First-principles data

ωB97M-V//ωB97X-D3(BJ) run on gas-phase adduct of WO(OH)3Cl with H2O preceding protonolysis to WO(OH)4 and HCl, spin multiplicity 1 (remark: not checked against measurements) finished: enthalpy change from the free reactants at 298 K = -55.4 kJ mol⁻¹
r2SCAN+rVV10 run on clean (10-10) surface of AlN, C atom (in C4H10Al; bonded to 3 H and C; C-C 1.54 Å) of reacted AlEt3 (split into C4H10Al (on Al and N) and C2H5 (on Al)), adsorption density 1.08 nm⁻² (remark: other products may be lower) finished: shortest C–H bond length = 1.09 Å, longest C–H bond length = 1.11 Å, height relative to the topmost heavy atom of the surface before adsorption = 2.5 Å
DFT-r2SCAN run on Ru substituting for Si at the coincidence interface of C54 TiSi2(001) with Ru(0001), 1 solute atom per 0.79 nm², 1:3 surface cell match, 29.9° rotation, Ru strained by 2% and 1.4%, a < b < c setting (remark: this method missed its lab check; an idealized interface, with no sites tried inside the Ru; the conductor would break within itself first) finished: Rice-Wang change in work of separation per solute atom, solute on the Ru fracture surface (negative if embrittling) = 1.48 eV, ΔW_sep (solute on the Ru fracture surface) = 0.30 J m-2
r2SCAN on HSE06 geometries run on ZrSiO4 [I41/amd], N on O's site next to P on Si's site, charge -1, spin 1/2, about C1 symmetry, nucleus: O with 1 Si at 1.61 Å and 2 Zr at 2.19 to 2.22 Å, 2.22 Å from the atom with the most spin (remark: this charge is never the stable one; the sign means little, as η is near 1) finished: quadrupolar coupling constant χ of oxygen-17 = -2.53 MHz
r2SCAN+rVV10 run on CoSi2(111) (bare, Si-Co-Si termination), W atom (in Cl2OW; bonded to O and 2 Cl, and to 3 Si and 3 Co of the surface) of reacted WOCl4 (split into Cl2OW (on Co and Si), Cl (on Si) and Cl (on Co and Si)), adsorption density 0.91 nm⁻² (remark: other products may be lower) finished: bond length d(W-O) = 2.01 Å, shortest W–Cl bond length = 2.30 Å, longest W–Cl bond length = 2.62 Å, distance from W to the nearest surface Si atom = 2.44 Å, largest W(adsorbate)–Si(surface) bond distance = 2.49 Å, distance from W to the nearest surface Co atom = 2.58 Å
DD-r2SCAN run on beta-Ga2O3 [No. 12], complex of a Zn substitutional on Ga and a Ti substitutional on Ga, ground-state structure at each charge state q (remark: the supercell may bias an open shell's anisotropy; not checked against measurements) finished: lowest principal value of the elastic dipole tensor for q = +1, EF = E_VBM (positive = expansive) = 5.0 eV, P2 (principal elastic dipole components ordered P1 ≤ P2 ≤ P3, positive = expansive), q = +1, EF = E_VBM = 5.7 eV, largest eigenvalue of the defect force-dipole tensor at charge +1, with the Fermi level at the valence band edge (positive when the defect expands the lattice) = 8.2 eV
ωB97M-V/C-PCM//B3LYP-D4 run on Si–Si bond rupture in aqueous medium with HF2⁻ as the etching species (silicon represented by the cluster SiF3–SiH(SiH3)2), extra explicit waters: 3, etchant: 1 M, mechanism: associative (remark: this method missed its lab check) finished: reactant-complex free energy at 25 °C, referenced to the free reactants = 27.5 kJ mol⁻¹, G(first intermediate, adduct) − G(separated reactants) at 25 °C = -16.9 kJ mol⁻¹, Gibbs free energy ΔG at 25 °C of the second transition state, in which the Si–F bond forms and hydrogen is transferred, referenced to infinitely separated reactants = 8.2 kJ mol⁻¹, Gibbs free energy of the second intermediate (adduct) relative to the separated reactants at 25 °C = -0.6 kJ mol⁻¹, Gibbs energy of the third transition state relative to the separated reactants (Si-Si breaks and 2 H transfers, 25 °C) = 35.6 kJ/mol, ΔG(separated reactants → product complex) at 25 °C = -138.6 kJ mol⁻¹
r2SCAN+rVV10 run on Ga-Lu codoped zincblende AlN with 8.33% and 8.33% of the cations replaced, respectively, no applied stress, one SQS realization with cell contents Al40Ga4Lu4N48 finished: V per cation = 21.83 Å3
DFT-r2SCAN run on orthorhombic TiSi2 [No. 70], Bi impurity, chemical potentials bounded by the elemental phases or spontaneous vacancy formation, competing compounds not considered (remark: this method missed its lab check) finished: activation energy for Si-vacancy-mediated diffusion at equilibrium under Ti-rich conditions, referenced to the most stable site = 2.11 eV, equilibrium activation energy for diffusion by the Si vacancy mechanism, relative to its most stable site (Si-rich limit) = 2.91 eV
DD-r2SCAN run on zinc-blende InP [F-43m], Ta on In's site, net spin 1 μB at charge +1 and 2 μB at charge 0 (remark: such barriers missed their lab check, and real ones can be far lower) finished: classical barrier to electron trapping by the defect in charge state +1, from configuration-coordinate curves = 0.40 eV, Eb (Marcus), electron capture, q = +1 = 0.37 eV, hole capture barrier from Marcus theory (initial charge state 0) = 1.25 eV
HSE06 on r2SCAN geometries run on non-crystalline Ga-Zn oxide of metal composition Ga:Zn = 1:5, Zn atom (bonded to 4 O; 2.88 Å from the defect) at interstitial H (charge +1; as a hydroxyl; nearest metals Zn at 2.4 Å, Zn at 2.5 Å, Zn at 2.5 Å, Zn at 2.6 Å and Zn at 2.6 Å) (remark: such values missed their lab check; a learned potential made the glass) finished: C_Q(⁶⁷Zn) = 15.3 MHz
PBEsol on r2SCAN+rVV10 geometries run on shorted metal-ferroelectric-metal structure of Pca2_1 Hf0.5Zr0.5O2(001) with Mo(110) as top and bottom electrodes, 8 cation planes thick, ordered alloy, bcc Mo strained to fit the film, abrupt single-domain model, polarization counted from cubic fluorite, with 1/2 O removed and 1/2 N added for each outermost cation at its top interface, at the bottom electrode (remark: the same calculation in r2SCAN+rVV10 missed its lab check; includes any change in the interface's bonding) finished: ΔΦB for electrons (P away from electrode − P toward electrode) = 0.03 eV
LAK on r2SCAN geometries run on amorphous oxide with a metal composition of In:Ga:Zn = 1:4:1, O atom (neighbours Ga at 1.81 Å (which has 4 O), Zn at 1.92 Å (4 O), Zn at 1.97 Å (4 O); 2.63 Å from the defect) at an O vacancy (charge +2; the missing O was bonded to 2 Ga and 2 Zn; nearest metals Ga at 2.0 Å, Zn at 2.4 Å, Ga at 2.8 Å, Zn at 2.9 Å and Zn at 3.3 Å) (remark: such values missed their lab check; a learned potential made the glass; the sign means little, as η is near 1) finished: nuclear quadrupole coupling constant C_Q of ¹⁷O = -2.96 MHz, EFG asymmetry parameter η = 0.78
ωB97M-V/SMD//B3LYP-D4 run on second transition state in the aqueous oxidation of the Si-H bond of Si(OSiH3)2(SiH3)-H (a cluster model of silicon's native oxide) by H2O2 with HF, 3 further explicit waters, etchant at 1 mol/L, its parts already together, multistep oxidation; at this point: H-O forms, Si-H breaks, O-O breaks and H transfer finished: Si-H Wiberg bond order (bond to the leaving group) = 0.55, net atomic charge of the silicon centre from intrinsic atomic orbitals = 1.29 e, IAO charge q(H) of the leaving atom = -0.18 e
r2SCAN+rVV10//rev-vdW-DF2 run on gaseous ZnC10H15 in the saturated vapor over solid Zn2(C5Me5)2, P-1 molecular crystal with 2 formula units in the primitive unit cell (remark: the same calculation in rev-vdW-DF2 missed its lab check on differences between like compounds; melting and decomposition are ignored; a very soft mode may overstate the entropy and pressure) finished: equilibrium mole fraction at the temperature corresponding to a vapor pressure of 1 mmHg = 3.8e-11
DD-PBE0 on HSE06 geometries run on diamond cubic Si, complex of interstitial H and a substitutional Se atom, charge 0, spin 1/2, about C3v symmetry, nucleus: Si with 3 Si at 2.34 to 2.35 Å and 1 Se at 2.45 Å, with the most spin, mean of 3 alike (remark: the cell is far too small for this state) finished: Voronoi spin population of the atom = 0.077 electrons
a collision-limit estimate on r2SCAN-D4//PBE0-D3(BJ) run on gas-phase reaction InMeF2 → InF2 + Me (remark: not checked against measurements) finished: upper-limit estimate of log10(k∞ / s⁻¹) at T = 200 °C = -8.9, upper-limit estimate of log10(k∞ / s⁻¹) at T = 300 °C = -4.2, upper-limit estimate of log10(k∞ / s⁻¹) at T = 400 °C = -1.0
harmonic transition-state theory on r2SCAN+rVV10//rev-vdW-DF2 run on MoSi2(110) surface step SiF3I(a) → SiF2I(a) + F(a) (tetragonal phase, Mo/Si-terminated) (remark: the same calculation in rev-vdW-DF2 missed its lab check on barriers; only an estimate, as no saddle converged) finished: log10(k1/s⁻¹), forward step, T = 200 °C = 6.2, log10(k1/s⁻¹), forward step, T = 300 °C = 7.3, log10(k1/s⁻¹), forward step, T = 400 °C = 8.2, log10 of the reverse rate constant in s⁻¹ at 300 °C, per site at unit coverages = -0.2, log10 of the reactive sticking probability at 300 °C = -2.0
HSE06-D3(BJ)//r2SCAN+rVV10 with a ωB97M-V cluster correction run on F/NH-terminated β-Si3N4(0001) (6.0 F/nm², 6.0 NH/nm²), etch step (*N)2(*NH)SiF + CF4(g) → (*N)2SiF2 + *NH(CF3) (CF4 breaking the Si-N back bond (to *NH)), cell area 1.50 nm² (remark: r2SCAN+rVV10 missed its lab check on barriers; a structure isn't fully relaxed) finished: activation energy from the adsorbed state = 5.01 eV, transition-state energy minus the sum of the isolated reactant energies = 4.83 eV, reverse barrier from an intermediate = 2.02 eV, overall barrier height (largest energy of any state relative to any preceding state) = 5.01 eV
DFT-HSE06 run on O-vacancy defect near the interface of an amorphous La2O3 film on amorphous HfO2, site with 1 Hf and 3 La neighbors in amorphous La2O3, 1.2 Å away from interface 1 (remark: one site in one model; includes a wider rearrangement of the stack; not converged with the cell's size; a lower structure may be missing; this method missed its lab check) finished: Et − Ev (+2/+1), a-La2O3 = 3.37 eV, EC − Et (+2/+1, a-La2O3) = 1.35 eV, Et − Ev (+2/+1), a-HfO2 = 4.06 eV, EC − Et (+2/+1, a-HfO2) = 1.49 eV
ωB97X-D3(BJ) run on gas-phase protolysis Ru(dmpd)2 + N2H4 → Ru(NH2NH)(dmpd) + Hdmpd, Hdmpd: 2,4-dimethyl-1,3-pentadiene, dmpd: 2,4-dimethylpentadienyl finished: reaction entropy ΔSr (298 K, 1 bar) = 69.5 J/(mol K), ZPE correction to ΔH_rxn = -6.5 kJ mol⁻¹
HSE06 ΔSCF on r2SCAN+rVV10 geometries run on hydroxylated monoclinic ZrO2(-111), with 4.5 bridging OH per nm², surface Zr atom (bonded to 6 O; 1.4 Å below the adsorbate-free surface's top heavy atom) beside intact adsorbed EtCOOH, coverage 0.75 per nm² (remark: its lab check passed, but had no case like this; its calibration, in a metal, may not carry over; at best metastable, as a reacted form is lower; a bond of the surface opens; less sure for a transition metal in a compound) finished: Zr 3d5/2 core-level binding energy (CLBE, from the surface's pre-adsorption vacuum level, aligned to one measured peak) = 186.46 eV
HSE06-D3(BJ)//r2SCAN+rVV10 run on Si0.5Ge0.5(100)-(2×1), with one H on each dimer atom, etch step H(g) → H (on its neighbour Si), with the surface's Ge-Si parted (the first reaction of H• near the Ge-Si dimer bond of (*Si)2(*SiH)GeH), near the site: one Si atom starts bonded to H at 1.49, Ge at 2.38, Ge at 2.39, Ge at 2.44 Å, 1.22 nm² cell (remark: not checked against measurements; one random arrangement of the alloy) finished: reaction energy from the separated reactants to the product = -1.12 eV
DFT-r2SCAN run on cubic Ge [No. 227], (111) cleavage with P replacing Ge atoms at the fracture plane, phosphorus sheet concentration 1.79/nm², equivalent to 1 in every 4 primitive planar cells, neutral supercell, to be split at an interlayer distance of 2.46 Å, P in the still intact crystal (remark: estimated from the stress that remains) finished: elongation along the sheet normal = 0.02 Å
DD-PBE0 on HSE06 geometries run on baddeleyite-type HfO2, complex of a native O interstitial and a Sn substitutional on Hf, charge -1, spin 1/2, about C1 symmetry, nucleus: O with 1 O at 2.04 Å and 3 Hf at 2.08 to 2.20 Å, 2.04 Å from the atom with the most spin (remark: this charge is never the stable one) finished: ¹⁷O A_iso = -50.4 MHz, ¹⁷O anisotropic HFCC A_aniso (A∥ = A_iso + 2A_aniso) = -63.7 MHz, quadrupolar coupling constant χ of oxygen-17 = -4.02 MHz, Voronoi spin population of the atom = 0.376 electrons
RPBE run on a single Ti adatom on Rh(111) under 3% of biaxial compression (remark: the same calculation in r2SCAN+rVV10 missed its lab check on metal adatoms) finished: energy change on adsorbing an isolated atom on the surface (negative if bound) = -5.792 eV
r2SCAN ΔSCF on HSE06 geometries run on GeO2 film on the Ge(001) substrate, Ge atom (bonded to 1 H at 1.51 Å, 1 O at 1.78 Å and 2 Ge at 2.41 to 2.42 Å; bonded to the added H; 1.0 Å into the Ge from the interface) at interstitial H (charge -1; 0.1 Å into the amorphous GeO2 from the interface) in a stack (remark: atoms' shifts narrowly missed their lab check; one small model of the interface; includes a wider rearrangement of the stack; atoms move off their sites) finished: germanium 2p core-electron binding energy relative to its average inside the Ge with the defect absent = 0.07 eV
DD-r2SCAN run on α-quartz SiO2, complex of a N substitutional on O and a C substitutional on Si, ground-state structure at each charge state q (remark: not checked against measurements) finished: lowest principal value of the elastic dipole tensor for q = -1, EF = E_VBM (positive = expansive) = -8.4 eV, P2 (principal elastic dipole components ordered P1 ≤ P2 ≤ P3, positive = expansive), q = -1, EF = E_VBM = -5.6 eV, largest eigenvalue of the defect force-dipole tensor at charge -1, with the Fermi level at the valence band edge (positive when the defect expands the lattice) = -2.9 eV
PBEsol at r2SCAN's lattice run on rock-salt MgO, C substitutional on O, charge +4, C3v symmetry, local vibrational mode: the highest of 2 (remark: its lab check passed, but had no case like this) finished: harmonic vibrational frequency = 940 cm-1
rev-vdW-DF2 run on HCHO(ads) on Ir(100) (remark: this method missed its lab check on binding energies) finished: Gibbs adsorption energy within the harmonic approximation at 200 °C and 10 Pa = -0.22 eV, Gibbs adsorption energy within the harmonic approximation at 300 °C and 10 Pa = 0.04 eV, Gibbs adsorption energy within the harmonic approximation at 400 °C and 10 Pa = 0.31 eV
LAK ΔSCF on r2SCAN geometries run on amorphous SiO2 sandwiched between TiN(001) electrodes with 1.7 additional O atoms/nm², Si atom (bonded to 3 O at 1.62 to 1.68 Å and 1 Si at 2.46 Å; 1.4 Å from the defect's centre; 3.5 Å into the amorphous SiO2 from the electrode's outer plane) at an O vacancy (3.9 Å into the amorphous SiO2 from the electrode's outer plane) in a stack (remark: atoms' shifts narrowly missed their lab check; one small model of the interface; the shift's zero is unsure by a few tenths of an eV; the frozen core made Si's shifts 12% too large in test molecules) finished: Si 2p binding energy minus its average over sites 3 to 5.5 Å from the metal in amorphous SiO2 without the defect = -1.27 eV
binary-encounter-Bethe (BEB) theory on G0W0 levels//ωB97X-D3(BJ) run on gaseous CF2I, name: difluoroiodomethyl radical (remark: not checked against measurements) finished: σ_ion (total, electron impact, 70 eV) = 8.71 Å², σ_ion (total, electron impact, 100 eV) = 8.61 Å², σ_ion (total, electron impact, 200 eV) = 7.06 Å², σ_ion (total, electron impact, 500 eV) = 4.29 Å², σ_ion (total, electron impact, 1000 eV) = 2.65 Å²